PtRh4Ru5 (space group Pm), neutral missing Ru atom (V_Ru) (site 4 of 5), calculated in a cell of 40 atoms by PBEsol -> DOS near E_F (about ±0.4 eV) 1.128 states/eV per atom
NiCoCuS4 (space group Imma), neutral Co-on-Ni antisite defect (Co_Ni), calculated in a cell of 28 atoms by HSEsol -> DOS near E_F (about ±0.4 eV) 0.165 states/eV per atom
Al3In5Ba2 (space group P-4m2), neutral missing Al atom (V_Al) (5-fold site), calculated in a cell of 30 atoms by PBEsol -> DOS near E_F (about ±0.4 eV) 0.352 states/eV per atom
Cu2PS4 (space group I-42m), Se dopant on a P site (Se_P), substitution level 1/8 by r2SCAN+D3(BJ)+SOC -> DOS near E_F (about ±0.4 eV) 0.683 states/eV per atom
AlInZr2 (space group I-4m2), Ti dopant on a Zr site (Ti_Zr) (site 1 of 2), substitution level 1/18 by HISS -> DOS near E_F (about ±0.4 eV) 0.345 states/eV per atom
U3As4 (space group I-43d), Y dopant on a U site (Y_U), substitution level 1/12 by HSE06 (remark: doubtful: the cells may be in different spin or electronic states, so their differences needn't come from the stated change) -> DOS near E_F (about ±0.4 eV) 0.149 states/eV per atom, spin polarization near the Fermi level 43.32 %, max. atomic spin moment m_s 1.886 Bohr magnetons
In2MgSr2 (space group P4/mbm) by AM05 -> DOS near E_F (about ±0.4 eV) 0.798 states/eV per atom
FeUBa3Se6 (space group R-3c) by r2SCAN (remark: not the ground state) -> DOS near E_F (about ±0.4 eV) 0.314 states/eV per atom, spin polarization near the Fermi level 66.05 %, max. atomic spin moment m_s 3.454 Bohr magnetons